Calculated properties

## intermetallic GaAl5 [P-3m1, trigonal], (10-10) slab, 7.4 Å film
DFT (r2SCAN) results
WF: 4.26 eV

## magnesium scandium selenide MgSc5Se6 [C2/m, monoclinic], (010) slab, 17.2 Å film
DFT (r2SCAN) results
WF: 3.02 eV